{"formula": "tetragonal P42/nmc HfO2 with La substituting 12.5% of the cation sites and F substituting 6.25% of the anion sites", "case": "stress-free, one quasi-random Hf28La4O60F4 cell", "xc": "r2SCAN+rVV10", "remark": "the tetragonal cell is distorted, and is tetragonal only on average", "mean bond length of F [Å]": 2.251}